Calculated properties

We ran PBEsol on HSE06 geometries on a silicon substitutional on germanium complexed with a gallium substitutional on germanium in rutile germanium(IV) oxide [No. 136] (charge +1, spin 1, about Cs symmetry, nucleus: Ge with 6 O at 1.82 to 1.98 Å, 1.98 Å from the atom with the most spin) (remark: not a gapped ground state in this method; the isotropic part lacks core polarization) and found that its isotropic component of the germanium-73 hyperfine tensor is 3.95 MHz and its ⁷³Ge axial hyperfine parameter b (defined by A∥ = a + 2b) is 0.08 MHz.
We ran PBEsol on HSE06 geometries on a substitutional silicon atom complexed with a substitutional sulfur atom in diamond-cubic germanium (at the measured lattice, charge +1, spin 1/2, about Cs symmetry, nucleus: Ge with 4 Ge at 2.44 to 2.45 Å, 6.09 Å from the atom with the most spin, mean of 2 alike) (remark: the isotropic part lacks core polarization) and found that its isotropic component of the germanium-73 hyperfine tensor is -9.94 MHz and its ⁷³Ge axial hyperfine parameter b (defined by A∥ = a + 2b) is -0.88 MHz.